Simulation summary

DFT (PBEsol) predicts that AlN (wurtzite), Mg content 16.7% and Si content 16.7% of cation sites ((0001) film, biaxial strain ε = -3%, one quasi-random cation arrangement in an Al32Mg8Si8N48 cell) (remark: not checked against measurements) has a longitudinal sound speed along c at open circuit of 11.09 km/s.
PBE0-D3(BJ) on r2SCAN+rVV10 geometries predicts that the reaction Si-O + HF → Si-F + H-O of one molecule with one Si-O bond in amorphous silicon oxycarbide with 9% C and no H (modelled as Si42C10O64) (at one 1.6 Å bond picked as typical, with the attacked Si bonded to 3 O and 1 C, and the leaving O to 2 Si at an angle of 131° to the bond) (remark: the glass is a bond-switching model; the attacked bond doesn't fully break) has a computed gap of the cell at Γ (in the product) of 6.54 eV.
r2SCAN meta-GGA gives Pca2₁ ZrO2 with 12.5% Ga on cation sites, compensated by vacancies on 3.12% of O sites (Zr28Ga4O62 SQS (one configuration), (111) film, in-plane strain +2% biaxial, single domain, long axis labelled 1, polarization axis labelled 3 with its sense taken from the fluorite parent) (remark: not checked against measurements; the polar phase is strongly distorted) an elastic constant C44 of 58 GPa, an elastic constant C55 of 30 GPa and an elastic constant C66 of 49 GPa.
PBE0-D3(BJ)//ωB97X-D3(BJ) predicts that the dissociation of C6F14 into CF3CF2CFCF2CF2CF3 and F in the gas phase (parent molecule: perfluorohexane) (remark: not checked against measurements) has a bond dissociation energy at 0 K of 4.61 eV.